DFT results

formula & space group & system & functional & result \\
\hline
SO2 & Aea2, #41 & - & GW (G0W0@HSE06) & computed min. direct gap 7.637 eV \\
CaNi4O8 & R-3m, #166 & -1% axial strain in the [0001] direction & HISS & computed band gap 2.28 eV \\